Calculated properties

Q: What does optB86b-vdW give for Al2 Cu1 Se4(101) (I-42m) (9.5 Å film) (remark: doubtful: it includes the strain energy of another functional's geometry)?
A: The surface energy is 0.74 J/m².

Q: What does DFT-HSE06 give for Cu7 Zn2(10-10) (P-62m) (18.0 Å film) (remark: doubtful: it includes the strain energy of another functional's geometry)?
A: The surface energy is 1.23 J/m².